Calculated properties

Cu₂TiTe₃, substitutional I impurity at the Te site (next to 3 Cu and 2 Ti) in a sheet, 16.7% I / HSE06 (remark: doubtful) / vacuum work function 4.0 eV
TiCoGa₂ in Cmcm, (001) surface plane, 9.2 Å film / TM / vacuum work function 4.3 eV
Ti₃RuPd₄ in P4/mmm, (110) surface plane, 9.0 Å film / HSE06 / vacuum work function 4.4 eV
RuCo₂Ni₃Al₆ in P2/m, (100) surface plane, 12.1 Å film / BLYP / vacuum work function 4.2 eV